First-principles data

## rhombohedral Cs1 H1 Se1 in R3m, (11-20) surface, 8.4 Å film
DFT (PBEsol) results
γ_surf: 0.2 J/m2

## tetragonal Fe1 Ni2 Pt1 in I4/mmm, (100) surface, 7.3 Å film
HSE06 hybrid DFT results
remark: doubtful: it includes the strain energy of another functional's geometry
γ_surf: 2.0 J/m2